Simulation summary

Formula  Symmetry  Case  Method  Result
Fe$_{24}$Ta$_{27}$Si  R$\bar{3}$m  -  r2SCAN  V/N 14.7 Å3/atom
AlZn$_{2}$Nb  P4$_{2}$/mmc  -  r2SCAN  density 6.91 g/cm^3; E$_{hull}$ (compound itself excluded from the hull) -26 meV/atom; cohesive energy 3.56 eV per atom; N(E$_{F}$) 0.23 per eV per atom
Ba$_{22}$Rb$_{2}$Si$_{8}$O$_{39}$  P4/m  -  r2SCAN  V/N 17.1 Å3/atom
SnCs$_{2}$F$_{4}$  Pmmn  -  r2SCAN  V/N 27.7 Å3/atom
Pd$_{2}$Ni$_{13}$Ta$_{5}$  Pmmn  -  r2SCAN  bulk modulus 239 GPa
Tb2MgNi9Zn3B3  R-3m  -  r2SCAN  V/N 12.4 Å3/atom
Zn8FeGa3O9N3  P1  -  r2SCAN  E$_{hull}$ (compound itself excluded from the hull) 47 meV/atom; cohesive energy 4.04 eV per atom; N(E$_{F}$) 0.12 per eV per atom
Hf2ZrO6  P42/mnm  O vacancy  r²SCAN, against HSE06's band edges  E$_{C}$ − E$_{D}$ of the O vacancy 1.40 eV; ionization energy of the deepest defect level, measured from the nearer band edge 2.06 eV
Nb$_{2}$Ca$_{4}$O$_{9}$ (100)  P2$_{1}$/c  -  r2SCAN  surface energy per unit area 1.12 J m⁻²
MgTi2N3  C2/m  -  r2SCAN  V/N 9.6 Å3/atom
Ir$_{2}$KGe$_{2}$  I4/mmm  -  r2SCAN  computed band gap 0.00 eV
HfTa2Co9  R-3m  interstitial H  r2SCAN  binding energy of an extra hydrogen atom to the host lattice 0.20 eV; excess volume of the cell with one added H atom over the pristine cell 0.5 Å^3; ΔM$_{tot}$ of the cell on adding one H atom -0.93 μB; decrease in total magnetic moment on adding one H atom 0.93 μB